DFT results

Q: What does r2SCAN+D3(BJ) give for Hf2TaSSe5 (space group Cm)?
A: The heat of formation is -1.37 eV atom⁻¹.

Task: estimate the DFT (PBEsol) result for orthorhombic ZrP2O7 (space group No. 58).
Answer: heat of formation -2.70 eV atom⁻¹

Q: What does DFT (PBEsol) give for tetragonal ordered CsCl0.75Br0.25 (space group No. 139)?
A: The heat of formation is -2.00 eV atom⁻¹.

Q: What does DFT-LDA give for monoclinic PtRh2IrCa4Si4 (space group No. 6) (remark: doubtful: it includes the strain energy of another functional's geometry)?
A: The heat of formation is -0.89 eV atom⁻¹.

Task: estimate the hybrid DFT (HSE06) result for AuRhO2 (space group P63/mmc) (remark: doubtful: two programs disagree under PBEsol).
Answer: heat of formation -0.62 eV atom⁻¹

Q: What does DFT (r2SCAN) give for orthorhombic VZr2Ge6 (space group No. 21)?
A: The heat of formation is -0.36 eV atom⁻¹.

Q: What does PET-OMat-S (machine-learned potential) give for Ni3Si4 (space group C2/m)?
A: The heat of formation is -0.38 eV atom⁻¹.

Q: What does r2SCAN+rVV10 give for monoclinic Zn5MnZr2Hf4 (space group No. 8) (remark: doubtful: it includes the strain energy of another functional's geometry)?
A: The heat of formation is -0.24 eV atom⁻¹.

Task: estimate the optPBE-vdW result for monoclinic AlBa2SiP (space group No. 11) (remark: doubtful: it includes the strain energy of another functional's geometry).
Answer: heat of formation -0.72 eV atom⁻¹

Q: What does DFT (PBEsol) give for ZnSiO3 (space group R3m)?
A: The heat of formation is -2.05 eV atom⁻¹.
In experiments on ZnSiO3 (orthorhombic, Pbca), the formation enthalpy is -1232 kJ/mol.

Task: estimate the DFT (r2SCAN) result for Ba2Pt4InSn (space group P-3m1).
Answer: heat of formation -0.79 eV atom⁻¹

Q: What does hybrid DFT (HSE06) give for tetragonal Sn3Ru4Sc (space group No. 139) (remark: doubtful: it includes the strain energy of another functional's geometry)?
A: The heat of formation is -0.56 eV atom⁻¹.

Q: What does DFT (r2SCAN) give for MnVSb2O8 (space group Cmmm)?
A: The heat of formation is -1.90 eV atom⁻¹.

Q: What does DFT (r2SCAN) give for monoclinic Zn5CdMg2O8 (space group No. 6)?
A: The heat of formation is -1.89 eV atom⁻¹.

Task: estimate the DFT (PBEsol) result for monoclinic ZnHg4CdS6 (space group No. 8).
Answer: heat of formation -0.37 eV atom⁻¹

Q: What does HSE06+D3(BJ) give for a sheet of TiMoSe4 (space group Cm) (1 layer) (remark: doubtful: it includes the strain energy of another functional's geometry)?
A: The heat of formation is -0.69 eV atom⁻¹.

Task: estimate the DFT (PBEsol) result for BaSr2Te2S (space group C2/c).
Answer: heat of formation -1.85 eV atom⁻¹

Q: What does TM give for orthorhombic Al5CuNi6 (space group No. 71) (remark: doubtful: it includes the strain energy of another functional's geometry)?
A: The heat of formation is -0.56 eV atom⁻¹.

Task: estimate the DFT (r2SCAN) result for monoclinic Zn3Cd3S2Te2Se2 (space group No. 6).
Answer: heat of formation -0.70 eV atom⁻¹

Task: estimate the DFT (r2SCAN) result for Ti3Co2Cu (space group P4/mmm) (remark: doubtful: it includes the strain energy of another functional's geometry).
Answer: heat of formation -0.28 eV atom⁻¹

Q: What does r2SCAN+rVV10 give for tetragonal Ag3Ti4 (space group No. 139)?
A: The heat of formation is -0.06 eV atom⁻¹.

Task: estimate the r2SCAN+rVV10 result for orthorhombic FeSi2 (remark: doubtful: it includes the strain energy of another functional's geometry).
Answer: heat of formation -0.31 eV atom⁻¹
Experimentally, it has a formation enthalpy of -81.2 kJ/mol (298 K).

Task: estimate the WC result for Ba2MoWO6 (space group Fm-3m) (remark: doubtful: it includes the strain energy of another functional's geometry).
Answer: heat of formation -2.49 eV atom⁻¹

Q: What does PET-OMat-S (machine-learned potential) give for AgRh3NiPt4 (space group Fmm2)?
A: The heat of formation is 0.05 eV atom⁻¹.

Task: estimate the SevenNet-0 (machine-learned potential) result for Sr2YS3 (space group P-3m1).
Answer: heat of formation -2.06 eV atom⁻¹

Q: What does DFT (PBEsol) give for monoclinic Zn2HgSeTe2 (space group No. 6)?
A: The heat of formation is -0.35 eV atom⁻¹.

Q: What does DFT (r2SCAN) give for monoclinic Mo8V3 (space group No. 12)?
A: The heat of formation is -0.11 eV atom⁻¹.

Task: estimate the vdW-DF3-opt1 result for tetragonal Ga2ZnMgSr (space group No. 119) (remark: doubtful: it includes the strain energy of another functional's geometry).
Answer: heat of formation -0.38 eV atom⁻¹

Q: What does rMS-RPBEl give for trigonal Hf2ZrS6 (space group No. 162) (remark: doubtful: it includes the strain energy of another functional's geometry)?
A: The heat of formation is -1.50 eV atom⁻¹.

Task: estimate the r2SCAN+D3(BJ) result for HfPt2Se3Te3 (space group Cm).
Answer: heat of formation -0.70 eV atom⁻¹

Task: estimate the DFT (PBEsol) result for Ti8C2N3 (space group C2/m).
Answer: heat of formation -1.32 eV atom⁻¹

Q: What does DFT (PBEsol) give for orthorhombic ordered Zr0.75Ti0.25Ni2 (space group No. 71)?
A: The heat of formation is -0.38 eV atom⁻¹.